We ran r2SCAN+rVV10 on rock salt GaN with Zn on 8.33% of the cation sites and Si on 8.33% of the cation sites (stress-free, one quasi-random Ga40Zn4Si4N48 cell) (remark: not checked against measurements) and found that its lattice constant a is 4.195 angstrom.

When an O-vacancy defect near the Hf0.5Zr0.5O2(100) (orthorhombic)/SiO2 (amorphous) interface (interface 2, 1.8 Å deep in orthorhombic Hf0.5Zr0.5O2, 1 bonds to Hf and 2 to Zr) is calculated with r²SCAN (remark: one site in one model; a metastable level in HSE06; the same calculation in HSE06 missed its lab check), the (0/-1) charge transition level above the VBM of orthorhombic Hf0.5Zr0.5O2 is 4.15 eV and the (-1/-2) charge transition level above the VBM of orthorhombic Hf0.5Zr0.5O2 is 4.10 eV.

We ran HSE on the Si vacancy adjacent to a substitutional P impurity at the Ge site in zinc-blende Si0.5Ge0.5 (alloy with ordered site occupancies, energetically preferred defect structure taken separately for each charge) (remark: it may have changed its form; a charge isn't stable at this strain; not checked against measurements) and found that its change in defect formation energy at +2% biaxial strain in the (001) plane, most favorable orientation, charge state +1, Fermi level at the VBM is 237 meV.

When scandium- and antimony-doped TiO2 anatase (2 Sc and 2 Sb in place of titanium in 8 formula units) (lowest-energy configuration found, relaxed to zero stress, space group P2221, parent anatase axes with a ≤ b, single domain at 0 K and constant strain) is calculated with GGA-PBEsol (remark: the same calculation in r2SCAN+rVV10 missed its lab check), the smallest principal static dielectric constant ε_s,min is 18.2, the principal static dielectric constant ε_2 (ε_1 ≤ ε_2 ≤ ε_3) is 20.1 and the static dielectric constant ε_s (largest principal component) is 21.5.

We ran HSE on Mn on Hf's site in monoclinic HfO2 in P21/c (charge +2, spin 5/2, about C1 symmetry, nucleus: O with 3 Hf at 2.05 to 2.12 Å, 5.23 Å from the atom with the most spin) and found that its N_p↑ − N_p↓ in the atom's PAW sphere is 0.079 electrons.

When the transfer of an hfac ligand from adsorbed IrO(hfac) to the Ir(111) surface to leave adsorbed IrO (hfac: hexafluoroacetylacetonate) is calculated with harmonic transition-state theory on rev-vdW-DF2 (remark: this method missed its lab check on barriers), the log10(k_f/s⁻¹) at 200 °C is 8.9, the log10(k_f/s⁻¹) at 300 °C is 9.8, the log10(k_f/s⁻¹) at 400 °C is 10.5 and the log10 of the backward rate constant in site⁻¹ s⁻¹ at 300 °C and unit coverages is 4.0.

When gaseous Hf(MeCp)Me(OMe) (name: methoxo(methyl)(methylcyclopentadienyl)hafnium) is calculated with ωB97M-V//ωB97X-D3(BJ) (remark: not checked against measurements), the vertical IP is 5.83 eV, the adiabatic ionization energy is 5.69 eV and the VEA is 0.02 eV.

When TiO2 in the rutile structure with Sn occupying 7 of the Ti sites in 8 formula units (one quasi-random cell, stress-free, space group Immm, the ideal rutile cell's axes a ≤ b) is calculated with PBEsol on r2SCAN+rVV10 geometries (remark: this method missed its lab check), the electronic dielectric constant along a is 4.70, the clamped-ion permittivity along the b axis is 4.70 and the ε_∞ along c is 5.20.